Calculated properties

Within transition-state theory on rev-vdW-DF2//r2SCAN+rVV10, the reaction Si3H8(g) + H* → Si2H5* + SiH4(g) (exchange with a surface group; the molecule's Si atom gives one of its own H atoms to the leaving group, and takes the surface's) at a surface Si atom on Si(001)-(2×1):H (periodic surface cell, 2.36 nm²) (remark: not checked against measurements) is found to have a log10 of the rate constant of crossing the barrier in s⁻¹ (from the adsorbed state, 800 °C) of 5.6 and a log10 of the rate constant of crossing the barrier in s⁻¹ (from the adsorbed state, 1000 °C) of 6.7.